compound  symmetry  case  functional  remark  E_surf [J/m^2]
YZnPO  P4/nmm  (101) surface  r2SCAN+rVV10  -  1.21
ditellurium pentoxide (Te2O5)  #4  (100) surface  DFT-r2SCAN  -  0.73
yttrium dodecaboride (YB12)  #225  (311) surface  r2SCAN+rVV10  -  3.26
zinc blende cadmium selenide(331) surface  #216  -  DFT-r2SCAN  may be polar  0.53
TlCu15Zn8Ge8S32  P-4  (111) surface  DFT-r2SCAN  may be polar  0.45
FeRh4Si2  Pnma  (010) surface  DFT-r2SCAN  -  2.15
thorium ruthenium silicide (ThRuSi3)  #107  (213) surface  DFT-r2SCAN  -  1.65
lanthanum manganese oxide (La5Mn5O16)  #1  (10-1) surface  DFT-r2SCAN  -  1.33